First-principles data

crystal & symmetry & system & functional & remark & specific surface energy [J/m^2] \\
\hline
Ga1 Ti3 & Pmmn, orthorhombic & (100)-oriented surface, slab thickness = 6.9 Å & MS-B86bl & doubtful: it includes the strain energy of another functional's geometry & 1.99 \\